Compound; Space group; Case; Theory; Result
Fe3Co; Cmmm, no. 65; uniaxial strain ∥ [001]: -1.5%; LDA; "D(E) averaged from about 0.2 eV below to about 0.2 eV above EF 1.391 states/eV per atom; mean Fermi speed 2.693 10⁵ m/s; spin polarization P close to the Fermi level -8.36 %; largest local magnetic moment (spin contribution) 2.090 Bohr magnetons; elastic strain energy 2.144 meV/atom; uniaxial stress (+ tensile, − compressive) -3.858 GPa"
TiNbCrN3; P3m1, no. 156; with the lattice vectors of TiNbMoN3; revTPSS; "D(E) averaged from about 0.2 eV below to about 0.2 eV above EF 0.348 states/eV per atom; spin polarization P close to the Fermi level -13.35 %; largest local magnetic moment (spin contribution) 2.570 Bohr magnetons"
Hf2TiCrN4; P2/m, no. 10; -; GGA-PBEsol; "D(E) averaged from about 0.2 eV below to about 0.2 eV above EF 0.418 states/eV per atom; spin polarization P close to the Fermi level -12.52 %; largest local magnetic moment (spin contribution) 1.506 Bohr magnetons"
Nb2CS2; -; two-dimensional (2D) nanosheet, +1% uniaxial strain along the shortest lattice vector; LDA; "D(E) averaged from about 0.2 eV below to about 0.2 eV above EF 0.275 states/eV per atom; elastic strain energy 1.091 meV/atom; uniaxial membrane stress (negative in compression) 2.134 N/m"
SrAg4Sb2; R-3m, no. 166; -; GGA-PBE; D(E) averaged from about 0.2 eV below to about 0.2 eV above EF 0.145 states/eV per atom
SrTl; Pm-3m; -; r²SCAN; "D(E) averaged from about 0.2 eV below to about 0.2 eV above EF 0.525 states/eV per atom; mean Fermi speed 8.718 10⁵ m/s"
Pb2Si3C3Sn2; P3m1, no. 156; -; LDA; D(E) averaged from about 0.2 eV below to about 0.2 eV above EF 0.327 states/eV per atom
Ge3Sn; Fm-3m; on the lattice of Ni3Sn; LDA; "D(E) averaged from about 0.2 eV below to about 0.2 eV above EF 0.407 states/eV per atom; mean Fermi speed 14.91 10⁵ m/s"
Sr2TiMnS6; Fm-3m, no. 225; -; GGA-PBE; "D(E) averaged from about 0.2 eV below to about 0.2 eV above EF 0.359 states/eV per atom; spin polarization P close to the Fermi level -11.51 %; largest local magnetic moment (spin contribution) 2.589 Bohr magnetons"
InNiAu2Sn2; Immm, no. 71; -; GGA-PBEsol; D(E) averaged from about 0.2 eV below to about 0.2 eV above EF 0.447 states/eV per atom
Pd3Ni5; P2/m, no. 10; sheared by +2.25% between the [100] and [010] axes; GGA-PBEsol; "D(E) averaged from about 0.2 eV below to about 0.2 eV above EF 1.602 states/eV per atom; spin polarization P close to the Fermi level -75.51 %; largest local magnetic moment (spin contribution) 0.771 Bohr magnetons; elastic strain energy 2.029 meV/atom; τ 2.372 GPa"
Y3Sc3FeSb2; Amm2, no. 38; uniaxial strain ∥ [010]: +2%; vdW-DF-C09; "D(E) averaged from about 0.2 eV below to about 0.2 eV above EF 1.040 states/eV per atom; elastic strain energy 2.466 meV/atom; uniaxial stress (+ tensile, − compressive) 1.627 GPa"
α-stannous oxide; P4/nmm, no. 129; -3.6% biaxial strain parallel to (001), zero out-of-plane strain; PBE+D3(BJ); "D(E) averaged from about 0.2 eV below to about 0.2 eV above EF 0.084 states/eV per atom; mean in-plane stress (negative in compression) -7.070 GPa"
HfWS2Se2; P3m1, no. 156; -; PBE+D3(BJ); D(E) averaged from about 0.2 eV below to about 0.2 eV above EF 0.161 states/eV per atom
alpha-yttrium; -; -; r²SCAN; "D(E) averaged from about 0.2 eV below to about 0.2 eV above EF 1.873 states/eV per atom; mean Fermi speed 2.808 10⁵ m/s"
YAgGe; P-62m, no. 189; -; r²SCAN; "D(E) averaged from about 0.2 eV below to about 0.2 eV above EF 0.103 states/eV per atom; polycrystalline shear modulus in the Voigt-Reuss-Hill approximation 56.57 GPa; isotropic Young's modulus in the Voigt–Reuss–Hill (VRH) scheme 140.5 GPa; C11 157.0 GPa; C12 49.37 GPa; C13 61.00 GPa"